{"formula": "oxygen interstitial (O_i) in amorphous In-Ga oxide with In:Ga = 1:5", "case": "at a site where it rests at charge 0 as a peroxide ion, with O bonded to Ga at 1.87 Å, Ga at 2.12 Å, and O bonded to Ga at 1.89 Å, Fermi level at the conduction band minimum, against ½O2", "xc": "DFT-r2SCAN", "remark": "a learned potential made the glass; not checked against measurements, and a related check on crystals missed; a single hole may be bound too weakly; one site in one model; includes a lasting rearrangement of the glass", "formation energy (charge -1) [eV]": -0.30}
{"formula": "O vacancy in the vicinity of the a-Al2O3/a-ZrO2 interface", "case": "0.0 Å from interface 1 in a-Al2O3, coordinated by 2 Al and 1 Zr, EF at the a-ZrO2 VBM, chemical potential referenced to O2 molecules", "xc": "DFT-r2SCAN", "remark": "one site in one model; not checked against measurements", "formation energy (charge 0) [eV]": 6.52}
{"formula": "adsorbed H atom on N-precovered Ir(111), N precoverage 3.9 × 10¹⁴ cm⁻²", "case": "1.03 nm² of surface per periodic cell", "xc": "RPBE//rev-vdW-DF2", "remark": "the same calculation in rev-vdW-DF2 missed its lab check on clean surfaces", "formation energy (against H2(g)) [eV]": -0.29, "change in adsorption energy from the clean surface (positive if weaker) [eV]": 0.09}
{"formula": "one C atom replacing Si in the vicinity of the SiO2/4H-SiC(11-20) interface", "case": "0.6 Å into the amorphous SiO2 from interface 2, at a site bonded to 1 C + 3 O, Fermi level at the VBM of 4H-SiC, against graphite and Si", "xc": "DFT-HSE06", "remark": "one site in one model; not checked against measurements", "formation energy (charge +2) [eV]": 4.64, "formation energy (charge +1) [eV]": 5.21, "formation energy (charge 0) [eV]": 5.44}
{"formula": "oxygen vacancy near the interface between amorphous Al2O3 and ZnO(11-20)", "case": "0.5 Å into the amorphous Al2O3 from interface 1, at a site bonded to 2 Al + 1 Zn, Fermi level at the VBM of ZnO, against O2 molecules", "xc": "DFT-HSE06", "remark": "one site in one model; a lower structure may be missing; not checked against measurements", "formation energy (charge +2) [eV]": -1.21}
{"formula": "interstitial N2 molecule in a-GaZnO with Ga:Zn = 2:1", "case": "site-averaged next to voids, Fermi level at Ec, reference state: gaseous N2", "xc": "DFT-r2SCAN", "remark": "a learned potential made the glass; not checked against measurements; without dispersion", "formation energy (charge 0) [eV]": 0.52}
{"formula": "Al_Ga near the pseudomorphic Al0.25Ga0.75N/GaN(0001) heterointerface", "case": "6.2 Å into the GaN from interface 1, the Ga face, (0001), of GaN against Al0.25Ga0.75N, at a site bonded to 4 N, Fermi level at the VBM of GaN, against fcc Al and α-Ga", "xc": "DFT-r2SCAN", "remark": "one site in one model; not checked against measurements", "formation energy (charge 0) [eV]": -1.93}
{"formula": "OOH adsorbed on Ru(0001) precovered with 1.9 (EtCp) per nm²", "case": "1.59 nm² cell", "xc": "optB88-vdW//rev-vdW-DF2", "remark": "the same calculation in rev-vdW-DF2 missed its lab check on clean surfaces; an adsorbed state may be short-lived", "formation energy (against H2O(g) and H2(g)) [eV]": 2.53}
{"formula": "CH2CH2OH adsorbate on Rh(111) predosed with 1.3 hfac per square nanometre", "case": "1.57 nm² cell, hfac: hexafluoroacetylacetonate", "xc": "r²SCAN+rVV10//rev-vdW-DF2", "remark": "the same calculation in rev-vdW-DF2 missed its lab check on clean surfaces; the slab's lower magnetic state isn't used", "formation energy (against CH4(g), H2O(g) and H2(g)) [eV]": 1.03}
{"formula": "O atom in an interstitial position near the boundary between orthorhombic Hf0.5Zr0.5O2(100) and amorphous SiO2", "case": "0.1 Å into the orthorhombic Hf0.5Zr0.5O2 from interface 1, bonded to 2 Hf + 1 Zr at charge +1, bonded to 1 Hf + 1 Si + 1 Zr at charge -2, Fermi level at the VBM of orthorhombic Hf0.5Zr0.5O2, against O2 molecules", "xc": "DFT-HSE06", "remark": "one site in one model; the defect moves or rebonds away from this site; not checked against measurements", "formation energy (charge +1) [eV]": -0.76, "formation energy (charge 0) [eV]": 1.01, "formation energy (charge -1) [eV]": 3.72, "formation energy (charge -2) [eV]": 5.25}
{"formula": "cyclo-CH2CHCHCHCHCH adsorption structure on Pt(111)", "xc": "rev-vdW-DF2", "remark": "this method missed its lab check", "formation energy (against CH4(g) and H2(g)) [eV]": 4.22}
{"formula": "CH3CCHC(CH3)O* on Al/Ru-terminated RuAl(110)", "xc": "r²SCAN+rVV10//rev-vdW-DF2", "remark": "the same calculation in rev-vdW-DF2 missed its lab check; the slab's lower magnetic state isn't used", "formation energy (against CH4(g), H2O(g) and H2(g)) [eV]": 3.99}